How well do first-principles methods describe ScBi (Fm-3m)?

### Lattice constant a
| source | value | notes |
|---|---|---|
| experiment | 5.954 Å | NaCl type, X-ray diffraction |
| experiment | 5.95 Å | NaCl type |
| LDA | 5.881 Å | calculated |